Crystal & Symmetry & Case & Functional & Remark & Result \\
\hline
m-hafnium oxide & - & Zr$_{\mathrm{Hf}}$–W$_{\mathrm{Hf}}$, charge 0, spin 1, about C1 symmetry, nucleus: Zr with 7 O at 2.04 to 2.27 Å, part of the defect, 3.91 Å from the atom with the most spin & HSE06 & - & integrated spin magnetization in the atom's Voronoi volume 0.013 electrons; s-orbital spin population in the atom's PAW sphere 0.001 electrons; integrated d spin density inside the atomic PAW sphere 0.010 electrons \\
4H-SiC & P63mc & Ga on Si's site next to Mg on Si's site, 4H polytype, charge 0, spin 3/2, on the hexagonal site of Si and the quasi-cubic site of Si, about Cs symmetry, nucleus: C with 3 Si at 1.86 Å and 1 Mg at 2.17 Å, 3.34 Å from the atom with the most spin & r2SCAN on HSE06 geometries & - & integrated spin magnetization in the atom's Voronoi volume 0.356 electrons \\
zinc-blende SiGe & F-43m & B on Ge's site next to interstitial F, an ordered alloy, charge -1, spin 1/2, about Cs symmetry, nucleus: Ge with 4 Si at 2.40 to 2.41 Å, 3.25 Å from the atom with the most spin & DD-PBE0 on HSE06 geometries & this charge is never the stable one; probably depends on the cell's size & integrated spin magnetization in the atom's Voronoi volume 0.021 electrons \\
ordered Hf$_{0.5}$Zr$_{0.5}$O$_{2}$ & Pc & Y$_{\mathrm{Hf}}$–Ga$_{\mathrm{Hf}}$, polar orthorhombic phase, Hf and Zr in alternate (001) planes, charge -1, spin 1/2, about C1 symmetry, nucleus: Ga with 6 O at 1.95 to 2.10 Å, part of the defect, 1.95 Å from the atom with the most spin & PBEsol on HSE06 geometries & a lower, rearranged state exists & integrated spin magnetization in the atom's Voronoi volume -0.007 electrons \\
zincblende indium phosphide & - & V$_{\mathrm{In}}$–N$_{\mathrm{P}}$, charge -2, spin 1/2, about Cs symmetry, nucleus: In with 4 P at 2.53 to 2.60 Å, 6.37 Å from the atom with the most spin, mean of 2 alike & PBEsol on HSE06 geometries & - & integrated spin magnetization in the atom's Voronoi volume 0.009 electrons \\
diamond cubic silicon & Fd$\bar{3}$m & Zn$_{\mathrm{Si}}$–Se$_{\mathrm{Si}}$, charge +1, spin 1/2, about Cs symmetry, nucleus: Zn with 3 Si at 2.33 to 2.40 Å and 1 Se at 2.62 Å, part of the defect, 2.4 Å from the atom with the most spin & HSE06 & probably depends on the cell's size & integrated spin magnetization in the atom's Voronoi volume 0.116 electrons; s-orbital spin population in the atom's PAW sphere -0.003 electrons; p-orbital spin population in the atom's PAW sphere 0.059 electrons; integrated d spin density inside the atomic PAW sphere 0.008 electrons \\
monoclinic ZrO2 & P21/c & Cl on O's site next to Sc on Zr's site, charge -1, spin 1/2, on the O site with 3 Zr at a mean 2.09 Å, about C1 symmetry, nucleus: Zr with 7 O at 2.05 to 2.30 Å, 3.29 Å from the atom with the most spin & PBEsol on HSE06 geometries & - & integrated spin magnetization in the atom's Voronoi volume 0.034 electrons \\